DFT results

[r2SCAN+U] La₃BeAlO₇ in P6₃: magnetic moment per atom = 0.0 μB per atom
[r2SCAN, against HSE06's band edges] ordered In₀.₅Al₀.₅Sb in I4̄2d, H at an interstitial site (Hᵢ): donor ionisation energy (E_C − E_D) = 0.65 eV, acceptor level above the VBM = 0.59 eV, deepest defect level measured from the nearest band edge = 0.59 eV, formation energy of H_i⁺ at the VBM = 1.35 eV